- Ti$_{2}$MoGe$_{2}$Si$_{4}$ (C222), +0.75% (100) biaxial strain: DFT (r2SCAN) volume 14.5 Å³/atom